First-principles data

crystal, space group, functional, magnetic moment per atom [μB/atom]
tetragonal Pd2BeS3, #115, r2SCAN meta-GGA, 0.00
cubic Th3CaP4, #221, r2SCAN meta-GGA, 0.00
rhombohedral RuLi4H6, #167, r2SCAN+rVV10, 0.00
cubic AuSbTe, #198, r2SCAN+rVV10, 0.00
orthorhombic InHgSbTe, #24, r2SCAN meta-GGA, 0.00
cubic Sn19Cu7Ba4, #217, r2SCAN+rVV10, 0.00
rhombohedral BiPbBaTlAsF5, #160, rev-vdW-DF2, 0.00
rutile-type CaBr2, P42/mnm, HSE06 hybrid DFT, 0.00
orthorhombic Sn2Pb2Sr, #63, r2SCAN meta-GGA, 0.00
cubic Bi12SiO20, #197, r2SCANh, 0.00
SrCu3O4, Pm-3n, HSE06 hybrid DFT, 0.00
tetragonal BiBa4NSe, #107, HSE06 hybrid DFT, 0.00
tetragonal IrO2, #136, HSE06 hybrid DFT, 0.32
orthorhombic MoNbSi, #69, DFT (PBEsol), 0.00
In4Sn3, R-3m, r2SCAN meta-GGA, 0.00
rock-salt AgF, -, r2SCAN+rVV10, 0.00